First-principles data

Within r²SCAN, the (110) facet of ScMn₄Al₈ intermetallic (space group I4/mmm, no. 139) (a half-occupied layer of Mn termination above 2 Al) is found to have a vacuum work function of 4.40 eV.
Within r2SCAN+rVV10, a dilute solid solution of manganese in stannite Cu₂HgSnTe₄ (remark: it replaces Hg; with a chemical potential of -0.25 eV for the replaced atom) is found to have a solution energy E_sol (elemental solute reference) of -0.88 eV.
HfGe₂O₆(110) surface (space group C2/c, no. 15) (GeO₂ termination above O, from the bulk band edges) was studied in r²SCAN, where its valence band maximum below the vacuum level equals 8.28 eV.
Within HSE06, Al on the Si site (AlSi) in Cu₂CdSiSe₂S₂ (space group C2, no. 5) is found to have a (0/-) thermodynamic transition level above the valence band edge of 0.10 eV and a (0/-) thermodynamic transition level below the conduction band edge of 1.77 eV.
The (010) facet of Mn₂VO₃(PO₄) (space group Cm, no. 8) (Mn termination above O, from the bulk band edges) was studied in HSE06, where its CBM depth below vacuum equals 3.56 eV.
F on the Se site (FSe) in PtGeSe (space group Pca2₁, no. 29) (optimal growth conditions for forming the defect) was studied in r2SCAN with HSE06 band edges (remark: further charges may be stable), where its defect formation energy E^f for a mid-gap Fermi level equals 0.70 eV.
The (100) surface of Cs2KTbCl6 (space group Fm-3m) (ending in half a plane of Cs over Cl, from the bulk band edges) was studied in HSE06 (remark: 4f levels left out), where its valence band maximum below the vacuum level equals 7.07 eV.
The (102) surface of Nb3O5 (space group Cc) (ending in Nb3O5 over Nb3O5, from the bulk band edges) was studied in r²SCAN, where its CBM depth below vacuum equals 4.07 eV.